{"formula": "ZnPSe3", "sg": "R-3", "xc": "r2SCAN+D3(BJ)", "formation energy from the elements [eV per atom]": -0.4}
{"formula": "TiCoGe", "sg": "No. 189", "case": "biaxial ε∥ = +3.6%, (0001) plane", "xc": "BEEF-vdW", "remark": "doubtful", "atomic volume [A^3/atom]": 14}
{"formula": "ZnBeSe2", "sg": "No. 122", "case": "sheared by +3% between the [110] and [001] axes", "xc": "PBEsol+D3", "total energy per atom referenced to zero strain [meV/atom]": 2.811, "shearing stress (τ) [GPa]": 1.584}
{"formula": "MoTe2", "sg": "No. 187", "case": "+3% (0001) biaxial strain, out-of-plane dimension fixed", "xc": "r2SCAN+rVV10", "total energy per atom referenced to zero strain [meV/atom]": 20.89, "avg. in-plane stress (+ = tension) [GPa]": 3.840}
{"formula": "PdNiAuIn", "sg": "No. 47", "xc": "PBEsol", "remark": "doubtful", "average electron speed at the Fermi level [10⁵ m/s]": 4.034}
{"formula": "ordered SnS0.25Se0.5Te0.25", "sg": "No. 65", "xc": "r2SCAN", "calculated bandgap [eV]": 0.0}
{"formula": "Bi2O2Se", "sg": "I4/mmm", "case": "+1.5% biaxial strain in the (110) plane", "xc": "SCAN+rVV10", "calculated bandgap [eV]": 0.7}
{"formula": "Cu2CaCl4", "sg": "No. 111", "xc": "PET-OMAD-S (machine-learned potential)", "elastic stiffness coefficient c11 [GPa]": 26.75, "elastic stiffness coefficient c12 [GPa]": 20.57, "elastic stiffness coefficient c13 [GPa]": 17.05, "elastic stiffness coefficient c33 [GPa]": 24.26, "elastic stiffness coefficient c44 [GPa]": -8.47}
{"formula": "Mg2Zn3O5", "sg": "I4/mmm", "lab value": "Zn0.6Mg0.4O (alloy, wurtzite, P63mc): optical gap = 4.35 eV (film, 298 K, approximate, excitonic absorption edge, barrier layers, optical transmittance)", "xc": "TASK", "calculated bandgap [eV]": 3.3}
{"formula": "AlB3N4", "sg": "No. 115", "case": "+3% axial strain along [110] at fixed cross-section", "xc": "GLLB-SC", "calculated bandgap [eV]": 5.5}
{"formula": "La3AuAl3Si2", "sg": "No. 189", "xc": "r2SCAN", "atomic volume [A^3/atom]": 23}
{"formula": "HfTiZrNi4Sb4", "sg": "No. 82", "xc": "PBEsol", "remark": "doubtful: two programs disagree under PBEsol", "me* [m_0]": 1.47}
{"formula": "Rb2CuAgZn2Se4", "sg": "No. 12", "xc": "rSCAN", "remark": "doubtful: it includes the strain energy of another functional's geometry", "mixing enthalpy with respect to Cmme RbAgZnSe2 and Cmme RbCuZnSe2 [meV/atom]": -0.805}
{"formula": "Hg3SSe2", "sg": "No. 9", "xc": "HSE06", "atomic volume [A^3/atom]": 28}
{"formula": "Zr2PdSi2", "sg": "Immm", "xc": "PBEsol", "incompressibility [GPa]": 165}
{"formula": "Mg2Zn3CdS2Se4", "sg": "No. 1", "case": "biaxial ε∥ = -1.5%, (100) plane", "xc": "PET-OMat-S (machine-learned potential)", "atomic volume [A^3/atom]": 24}
{"formula": "NaTlTe2", "sg": "No. 166", "xc": "PBEsol+D3", "atomic volume [A^3/atom]": 29}
{"formula": "Sr2FeAgO6", "sg": "No. 148", "xc": "MACE-MPA-0 (machine-learned potential)", "remark": "doubtful: the cell is unstable against strain in DFT", "elastic stiffness coefficient c11 [GPa]": 75.76, "elastic stiffness coefficient c12 [GPa]": 189.4, "elastic stiffness coefficient c13 [GPa]": 74.44, "elastic stiffness coefficient c33 [GPa]": 182.0, "elastic stiffness coefficient c44 [GPa]": -33.38}
{"formula": "TiBiS2", "sg": "No. 187", "case": "using the TiBiSe2 cell parameters", "xc": "PBEsol+DMFT", "calculated bandgap [eV]": 0.0}
{"formula": "Hf2S", "sg": "P63/mmc", "xc": "AM05", "atomic volume [A^3/atom]": 19}
{"formula": "Mg2ZnCd3Se4Te2", "sg": "No. 8", "xc": "r2SCAN", "harmonic mean of the directional hole effective masses [m_0]": 0.406, "highest Gamma-point phonon wavenumber of the calculated cell [cm⁻¹]": 307.8, "mixing enthalpy with respect to P3m1 MgZn2Se2Te and P3m1 MgCd2Se2Te [meV/atom]": 7.003}
{"formula": "GeSb2Te4", "sg": "No. 160", "case": "uniaxially strained by +3% along [11-20]", "xc": "LDA", "atomic volume [A^3/atom]": 31}
{"formula": "YScIn2N4", "sg": "No. 65", "xc": "MACE-MPA-0 (machine-learned potential)", "remark": "without LO-TO splitting", "highest phonon wavenumber at q = 0 (without LO–TO splitting) [cm⁻¹]": 545}
{"formula": "Sr2IrZnC", "sg": "No. 123", "xc": "HSE06", "remark": "doubtful: it includes the strain energy of another functional's geometry", "formation energy from the elements [eV per atom]": -0.2}
{"formula": "CdI2-type VI2", "case": "uniaxially strained by +1.5% along [1-100]", "xc": "LDA", "lowest Γ-point phonon frequency excluding acoustic modes (imaginary reported as negative) [cm⁻¹]": 96.37}
{"formula": "In4AlP2N3", "sg": "No. 44", "xc": "PET-MAD-S 1.6 (machine-learned potential)", "arithmetic mean of the Voigt and Reuss shear moduli [GPa]": 45.94, "Hill-averaged Young's modulus [GPa]": 120.4, "highest Gamma-point phonon wavenumber of the calculated cell [cm⁻¹]": 556.7, "mixing enthalpy with respect to Imm2 In4AlP5 and Imm2 In4AlN5 [meV/atom]": 153.5, "Poisson's ratio from the Hill-averaged bulk and shear moduli": 0.310, "Vickers hardness (empirical model) [GPa]": 6.937}
{"formula": "Ba2OBrI", "sg": "No. 12", "xc": "r2SCAN+D4", "harmonic mean of the directional hole effective masses [m_0]": 5.852}
{"formula": "LiAuS", "sg": "No. 67", "xc": "r2SCAN", "static dielectric constant ε0": 9}
{"formula": "CuAgGa4As2Te4", "sg": "No. 21", "xc": "WC", "highest Gamma-point phonon wavenumber of the calculated cell [cm⁻¹]": 246.1, "mixing enthalpy with respect to I-4m2 CuGa2AsTe2 and I-4m2 AgGa2AsTe2 [meV/atom]": 4.774}
{"formula": "TiPt5P", "sg": "No. 123", "case": "sheared by +0.75% between the [110] and [001] axes", "xc": "PBEsol", "lowest Γ-point phonon frequency excluding acoustic modes (imaginary reported as negative) [cm⁻¹]": 72.30}
{"formula": "Zn2TiO4", "sg": "No. 227", "lab value": "formation enthalpy = -1652.1 kJ/mol (spinel, 298.15 K)", "xc": "PBEsol", "formation energy from the elements [eV per atom]": -2.2}
{"formula": "Au3Cu", "sg": "Pm-3m", "case": "-1.5% uniaxial strain along [111]", "xc": "EAM (force field)", "lowest Γ-point phonon frequency excluding acoustic modes (imaginary reported as negative) [cm⁻¹]": 82.68}